HSE06 gives LiCsTeBr4Cl2 in C2 (pressurized to 4 GPa) a calculated band gap of 3.06 eV.
PET-OMat-S (machine-learned potential) predicts that Gd3Co2Zn in P4/mmm (on the lattice of Lu3Co2Zn) has a bulk modulus of 97 GPa.